Computed values

According to DFT (PBE), a 2D sheet of WSTe (two layers, turned 180°, S over W) (remark: doubtful) has a VBM depth below vacuum of 3.1 eV.